Simulation summary

According to LDA, V substituting for Se (site 1 of 2) in ε-InSe (P-6m2) (1 in 16) (remark: doubtful: it includes the strain energy of another functional's geometry) has a substitutional energy of 4.06 eV. According to r2SCAN+rVV10, Li_Sc in wolframite-type ScNbO4 (P2/c, monoclinic) (1-in-8 replacement) has a substitutional energy of 9.53 eV. At the PET-OMAD-S (machine-learned potential) level, Pb substituting for Sb (site 1 of 3) in Ba2AgZn3Sb4 (C222) (1 in 12) (remark: doubtful) shows a substitutional energy of 0.35 eV. At the r2SCAN level, Cd_Re in ReSTe (F-43m, cubic) (1-in-16 replacement) (remark: doubtful) shows a substitutional energy of 2.05 eV. At the AM05 level, P_Po in NaLiPo (P4/nmm, tetragonal) (1-in-8 replacement) (remark: doubtful: it includes the strain energy of another functional's geometry) shows a substitutional energy of 1.97 eV. At the PBEsol level, Li_Zn in YRh2Zn3 (P6/mmm, hexagonal) (1-in-18 replacement) shows a substitutional energy of 0.59 eV. According to r2SCAN+D3(BJ)-ATM, Cu_Ca in CaF2 (Fm-3m, cubic) (1-in-8 replacement) has a substitutional energy of 8.34 eV. According to PBEsol, F_O (site 2 of 2) in Cs4O5At (I4, tetragonal) (1-in-15 replacement) has a substitutional energy of -3.20 eV. According to PBEsol, Sn substituting for Si in Zr2Ge3SiN8 (R3m) (1 in 4) has a substitutional energy of 1.95 eV. According to PBEsol, Y substituting for La (16-fold site) in La6Al7 (R-3m) (1 in 12) has a substitutional energy of 0.10 eV. According to MACE-MPA-0 (machine-learned potential), V substituting for W (12-fold site) in W (Pm-3n) (1 in 32) has a substitutional energy of -0.38 eV. At the r2SCAN level, Ta_Cu in L21 TiCu2Al (1-in-16 replacement) shows a substitutional energy of 1.54 eV. At the PBEsol level, Al_Cd (next to 1 S and 3 Te) in ordered Cd0.25Zn0.75S0.75Te0.25 (P3m1, trigonal) (1-in-6 replacement) shows a substitutional energy of 0.25 eV. According to HSE06, Ge_P (next to 1 B) in InAlBP3 (P3m1, trigonal) (1-in-27 replacement) (remark: doubtful: it includes the strain energy of another functional's geometry) has a substitutional energy of 2.58 eV. According to SevenNet-0 (machine-learned potential), O_C (next to 6 Zr) in ordered Hf1.5Zr1.5CN2 (P3m1, trigonal) (1-in-6 replacement) has a substitutional energy of -3.17 eV. At the r2SCAN level, Bi_Nb in rocksalt NbC (Fm-3m, cubic) (1-in-16 replacement) shows a substitutional energy of 7.44 eV. At the PBEsol level, W substituting for Zr (next to 6 C) in Zr8In2C3N3 (P-3m1) (1 in 24) shows a substitutional energy of 1.70 eV. At the r2SCAN+SOC level, S_Se in Hf4SnC2Se (P-6m2, hexagonal) (1-in-4 replacement) (remark: doubtful: it includes the strain energy of another functional's geometry) shows a substitutional energy of -0.72 eV. According to WC, Ag_W in α-WP2 (1-in-12 replacement) (remark: doubtful: it includes the strain energy of another functional's geometry) has a substitutional energy of 3.39 eV. At the MS1 level, Ba_Ca (next to 4 As and 6 Pt) in CaPtAs (Pmc2_1, orthorhombic) (1-in-8 replacement) (remark: doubtful: it includes the strain energy of another functional's geometry) shows a substitutional energy of 0.53 eV. At the r2SCAN level, Cl substituting for Te (site 3 of 4) in Zn2SeTe (P3m1) (1 in 12) (remark: doubtful) shows a substitutional energy of 0.72 eV. At the optB88-vdW level, Pd_Pt in Pt2NiCu9 (P-3m1, trigonal) (1-in-6 replacement) (remark: doubtful: it includes the strain energy of another functional's geometry) shows a substitutional energy of 0.11 eV. At the r2SCAN+rVV10 level, Ta_V (6-fold site) in ordered MoVS0.5Te3.5 (P3m1, trigonal) (1-in-6 replacement) (remark: doubtful: it includes the strain energy of another functional's geometry) shows a substitutional energy of 0.05 eV. At the LDA level, Cl_O (next to 1 Hf and 1 Zr) in Ba3Hf2ZrO9 (P-3m1, trigonal) (1-in-18 replacement) (remark: doubtful: it includes the strain energy of another functional's geometry) shows a substitutional energy of 4.38 eV.